UCo4B (P6/mmm) / DFT (r2SCAN) / Im ε_inter at ħω = 3 eV 19 / Im ε_inter at ħω = 5 eV 8.3
RbCrO3Cl (P21/c, no. 14) / DFT (r2SCAN) / me*[010] 5.4 m₀ / electron effective mass at 15° from [101] 17 m₀ / electron effective mass at 15° from [10−1] 25 m₀
tantalum molybdenum oxide (TaMoO5) (C2/c, no. 15) / r2SCAN+U / per-atom electron population of the occupied Ta(5d) states 2.3 / Ta 5d-band center vs. VBM (occupied states) -4.51 eV / per-atom electron population of the occupied Mo(4d) states 3.4 / Mo 4d-band center vs. VBM (occupied states) -4.23 eV / per-atom electron population of the occupied O(2p) states 4.9 / O 2p-band center vs. VBM (occupied states) -3.30 eV
Mn(O2)F4 (P-1, no. 2) / r2SCAN+rVV10 / d ln M/d ln V 0.01 / inverse volume compressibility 16.5 GPa
C6H4N3Cl (P-1, no. 2) / r2SCAN+rVV10 / elastic stiffness constant C45 -1.5 GPa / elastic stiffness constant C46 -0.8 GPa / elastic stiffness constant C56 2.3 GPa
Nb7Ga3 (C2/m) / DFT (r2SCAN) / Im ε_inter at ħω = 3 eV 20 / Im ε_inter at ħω = 5 eV 11
AmCdBi2 intermetallic (I4/mmm, no. 139) / r2SCAN+rVV10 / per-atom electron population of the occupied Am(6d) states 2.2 / per-atom electron population of the occupied Am(5f) states 6.8 / americium 5f band centre (filled states only, Fermi level at zero) -0.73 eV / per-atom electron population of the occupied Cd(4d) states 10 / cadmium 4d band centre (filled states only, Fermi level at zero) -9.58 eV / per-atom electron population of the occupied Bi(6s) states 1.7
Mg2NbCo5B2 (P4/mbm) / DFT (r2SCAN) / formation energy -0.11 eV atom⁻¹
C8H12Cl6N6O2Sn (P-1, no. 2) / hybrid DFT (HSE06) / computed E_gap 3.95 eV
CrRh3Ga2 intermetallic (P-3m1, no. 164) / DFT (r2SCAN) / free-carrier plasma frequency 1.87 eV / √⟨v_F²⟩ 1.73 ×10⁵ m/s / λ × ρ0 27.5 ×10⁻¹⁶ Ω m² / min. plasma freq. 1.61 eV / largest intraband plasma frequency 2.29 eV / resistivity–mean free path product along the best axis 19.5 ×10⁻¹⁶ Ω m²
PbFeP2O7 (P21/c) / r2SCAN+U / net spin moment 0.00 Bohr magnetons per atom
LiScPd2 (P4/mmm) / DFT (r2SCAN) / absorption cross section per unit volume of a small sphere in water from 400 to 700 nm 24 μm²/μm³ / absorption cross section per unit volume of a small sphere in water from 700 to 1350 nm 6.5 μm²/μm³
cesium potassium cobalt chloride (Cs2KCoCl6) (Immm, no. 71) / r2SCAN+U+rVV10 / me*[010] 21 m₀ / electron effective mass along the c axis 25 m₀
sodium copper neptunium sulfide (Na2Cu2NpS4) (C2/m, no. 12) / r2SCAN shifted to the HSE06 gap / computed E_onset − Eg 0.24 eV / direct-transition absorption onset at α = 10 × 10⁴ cm⁻¹ 2.38 eV / coefficient of direct absorption for 589 nm light 5.0 per μm / ideal solar cell efficiency η (thickness L = 0.5 μm, direct absorption) 22.2 %
Ba2Zn3Sb2O2 (I4/mmm, no. 139) / DFT (r2SCAN) / Im ε_inter at ħω = 0.5 eV 1.5 / Im ε_inter at ħω = 0.75 eV 1.1 / Im ε_inter at ħω = 1 eV 0.85 / Im ε_inter at ħω = 1.25 eV 1.2 / Im ε_inter at ħω = 1.5 eV 1.5 / Im ε_inter at ħω = 2 eV 2.4
Rb2Na(CO3)2 (R-3m, no. 166) / DFT (r2SCAN) / reflectance trough wavelength 560 nm / reflectivity at the dip wavelength 1 %
MgAg3Zn2 intermetallic (P4/mmm, no. 123) / DFT (r2SCAN) / formation energy -0.10 eV atom⁻¹
Hf2IrGa2 intermetallic (P4/mnc, no. 128) / DFT (r2SCAN) / worst-axis ρ0λ 111 ×10⁻¹⁶ Ω m²
Sc2TaRu3 intermetallic (Cmmm, no. 65) / DFT (r2SCAN) / reflectance trough wavelength 480 nm / reflectivity at the dip wavelength 49 %
yttrium silver selenide (YAgSe2) (P3m1, no. 156) / hybrid DFT (HSE06) / computed E_gap 2.60 eV
U3Cu3Sn4 intermetallic (I-43d, no. 220) / DFT (r2SCAN) / formation energy -0.25 eV atom⁻¹
VCr3Mn4 intermetallic (Pmmm, no. 47) / DFT (r2SCAN) / Im ε_inter at ħω = 0.5 eV 14 / Im ε_inter at ħω = 0.75 eV 8.0 / Im ε_inter at ħω = 1 eV 9.2 / Im ε_inter at ħω = 1.25 eV 13 / Im ε_inter at ħω = 1.5 eV 18 / Im ε_inter at ħω = 2 eV 15
magnesium ruthenium iridium silicide (Mg4RuIrSi2) (P-6m2, no. 187) / DFT (r2SCAN) / atomic volume 16.8 Å3/atom
lead zirconium titanium oxide (Pb8Zr5Ti3O24) (Pm, no. 6) / r2SCAN + spin-orbit coupling / energy separation of the spin-split valence bands 11 meV / spin-splitting parameter α of the valence band 0.33 eV Å / spin splitting ΔCB 5 meV / spin-splitting coefficient αCB 0.17 eV Å